- orthorhombic Fe₂O₅Sr₂ (Pbam): r²SCAN+U Bader volume averaged over Sr sites 15.9 Å³, Bader volume averaged over Fe sites 8.9 Å³, Bader volume averaged over O sites 13.5 Å³
- rhombohedral As₈Se₉ (R-3m): r²SCAN+rVV10 Bader volume averaged over As sites 19.2 Å³, Bader volume averaged over Se sites 26.4 Å³
- tetragonal La₂O₂Zn (I4/mmm): DFT (r2SCAN) Bader volume averaged over La sites 22.0 Å³, Bader volume averaged over Zn sites 36.6 Å³, Bader volume averaged over O sites 14.5 Å³
- orthorhombic ordered RbI₀.₂₅Br₀.₇₅ (Cmmm): r²SCAN+rVV10 Bader volume averaged over Rb sites 30.0 Å³, Bader volume averaged over I sites 61.0 Å³, Bader volume averaged over Br sites 50.0 Å³
- tetragonal Mg₄SrY₃ (P4/mmm): DFT (r2SCAN) Bader volume averaged over Sr sites 22.4 Å³, Bader volume averaged over Y sites 25.9 Å³, Bader volume averaged over Mg sites 34.2 Å³
- orthorhombic ordered Hg₀.₅Zn₀.₅Se (Pnma): r²SCAN+rVV10 Bader volume averaged over Hg sites 28.6 Å³, Bader volume averaged over Zn sites 15.9 Å³, Bader volume averaged over Se sites 33.6 Å³
- monoclinic La₂Ni₂Y₃ (C2/m): DFT (r2SCAN) Bader volume averaged over La sites 31.4 Å³, Bader volume averaged over Y sites 22.9 Å³, Bader volume averaged over Ni sites 29.5 Å³
- monoclinic AgCa₂Zn (P2₁/m): DFT (r2SCAN) Bader volume averaged over Ca sites 16.7 Å³, Bader volume averaged over Ag sites 38.6 Å³, Bader volume averaged over Zn sites 34.3 Å³
- monoclinic Co₂Cu₂Ni₅ (C2/m): DFT (r2SCAN) Bader volume averaged over Co sites 10.4 Å³, Bader volume averaged over Ni sites 10.9 Å³, Bader volume averaged over Cu sites 10.8 Å³
- orthorhombic Ge₄Ta₃Ti₃ (Amm2): DFT (r2SCAN) Bader volume averaged over Ti sites 10.7 Å³, Bader volume averaged over Ta sites 17.7 Å³, Bader volume averaged over Ge sites 19.0 Å³
- orthorhombic F₄FeRb (Pbcm): r²SCAN+U Bader volume averaged over Rb sites 25.0 Å³, Bader volume averaged over Fe sites 7.3 Å³, Bader volume averaged over F sites 14.9 Å³
- YPt2CuSi2 (P-3m1): DFT (r2SCAN) Bader volume averaged over Y sites 14.9 Å³, Bader volume averaged over Pt sites 24.1 Å³, Bader volume averaged over Cu sites 11.0 Å³, Bader volume averaged over Si sites 12.7 Å³